Calculated properties

Crystal; Space group; System; Theory; Remark; Result
orthorhombic (Pca2_1) Hf0.5Zr0.5O2(001) ferroelectric capacitor with O-terminated IrO2(100) electrodes at zero bias; -; 8 cation planes thick, ordered alloy, rutile IrO2 strained to fit the film, abrupt single-domain model, polarization counted from cubic fluorite, with 1/2 O added for each outermost cation at its top interface, polarized toward the top interface, reached by spontaneous reversal from the opposite polarity, at the interface that the polarization points away from; r²SCAN+rVV10; "not checked against measurements; the film reconstructed here"; "number of contacts per unit area between film Zr and electrode O atoms 6.3 per nm²; shortest Zr(film)–O(electrode) distance 2.17 Å; average Zr–O contact length (Zr in the film, O in the electrode) 2.44 Å; number of contacts per unit area between film Hf and electrode Ir atoms 7.6 per nm²; shortest Hf(film)–Ir(electrode) distance 2.92 Å; average Hf–Ir contact length (Hf in the film, Ir in the electrode) 3.41 Å"
wz-GaN:Mg,Ti with 16.7% Mg and 16.7% Ti as percentages of all cation sites; -; (0001) epitaxial film, +2% biaxial strain, alloy modeled by one Ga32Mg8Ti8N48 SQS; r²SCAN+rVV10; -; "crystallographic density 5.032 g/cm³; effective IR-active phonon frequency for E ⊥ c 517 1/cm; effective polar phonon frequency parallel to c 478 1/cm"
rutile SnO2; -; silver on the tin site (Ag_Sn), N↑ − N↓ equivalent to 2 μB at q = -1 and 1 μB at q = -2; HSE06; -; "(2-/-) CTL above the VBM 2.77 eV; (2-/-) CTL below the CBM 0.09 eV"
the aqueous conversion of [CuI2(H2O)3] (square pyramidal, doublet) to [CuI2(H2O)2] (square planar, doublet); -; balanced by liquid water; ωB97M-V/SMD//B3LYP-D4 with no outer waters; not checked against measurements; standard Gibbs energy change (ΔG°, 25 °C) 2.3 kJ mol⁻¹
β-Si3N4(0001) with 6.0 NH2 and 6.0 NH per nm²; -; "band of the C-H stretch of CH3 bonded to N (mixed with the antisymmetric C-H stretch of CH3 bonded to N; the higher in wavenumber of 2 such; 2 modes per cell) at the reacting site before the step N-Hf(NH2)(NMe2)2* + NH3 → N-Hf(NH2)2(NMe2)* + HNMe2 (earlier: Hf(NMe2)4 binds at N-H and loses NMe2 as HNMe2, then NH3 replaces the grafted group's NMe2 with NH2, releasing HNMe2), 1.5 nm² cell"; r²SCAN+rVV10; such values missed their lab check in r2SCAN+rVV10; "mean harmonic wavenumber weighted by IR intensity 3071 1/cm; Morse-estimated fundamental ν_01 2937 1/cm; harmonic band position after H → D exchange 2269 1/cm"
CH3CH2CCHCCHCH adsorbed on CoSi2(110) exposing both Co and Si atoms; -; -; r²SCAN+rVV10//rev-vdW-DF2; the same calculation in rev-vdW-DF2 missed its lab check; formation energy referenced to gas-phase CH4 and H2 6.13 eV
reaction Ni(CH2CHCH2)(Cp)* → Ni(CH2CHCH2)* + (Cp)* on Al/Ni-terminated NiAl(110) precovered with 4.3 C2H5 per nm²; -; lateral cell area: 0.94 nm²; rev-vdW-DF2; "this method missed its lab check on clean surfaces' barriers; the layer rearranges into a higher form than its reference, and a lower one may exist; a lower path, on which other bonds change too, may exist; a lower path may have been missed; only an estimate, as no saddle converged"; "activation energy from the adsorbed reactant 2.38 eV; TS energy vs. gas-phase reactant 2.00 eV"
Al; Fm-3m; randomly placed F atoms on Al sites, 2.9 per 100 lattice sites, atoms at rest, averaged over directions; LDA + Kubo-Greenwood on PBEsol geometries; many defects may have changed form on relaxing; "residual resistivity ρ_0 8.6 μΩ-cm; ρ_res/c (c = defect concentration) 3.0 μΩ cm per % of sites"
a-In-Ge-O (In:Ge = 5:1) containing an H_i defect; -; charge: -1, H–Ge bond: 1.53 Å, nearest O to H: 2.40 Å; r²SCAN; "a learned potential made the glass; this method's wavenumbers just missed their lab check"; "maximum harmonic vibrational wavenumber of H 2027 1/cm; Bader charge of H -0.31 e"
amorphous In-Zn-O with In:Zn = 1:5; -; "Zn atom (bonded to 4 O; 3.52 Å from the defect) at interstitial H (charge -1; as a hydroxyl; nearest metals Zn at 2.0 Å, Zn at 2.3 Å, Zn at 2.5 Å, Zn at 2.5 Å and Zn at 2.8 Å)"; HSE06 on r²SCAN geometries; "such values missed their lab check; a learned potential made the glass; it may ionize in a larger cell; metals trap two of the electrons, and in HSE06 such forms are almost never as stable as charge +1; the sign means little, as η is near 1"; ⁶⁷Zn C_Q 19.0 MHz
reactant complex of the gas-phase ligand exchange AlHF2 + AlH3 → AlH2F + AlH2F; -; total electron spin 0; PBE0-D3(BJ)//ωB97X-D3(BJ); not checked against measurements; H(298 K) − ΣH(free reactants, 298 K) -128.7 kJ mol⁻¹
HCO on O-precovered Ru(0001) (11.8 O/nm²); -; lateral cell area: 1.02 nm²; RPBE//rev-vdW-DF2; "the same calculation in rev-vdW-DF2 missed its lab check on clean surfaces; an adsorbed state may be short-lived"; change in E_ads with respect to the pristine surface (positive = less strongly bound) 0.90 eV